(100)-oriented tetragonal BiSO surface (space group I4/mmm, tetragonal), film thickness 7.8 Å by SOGGA -> electron affinity (EA) 3.63 eV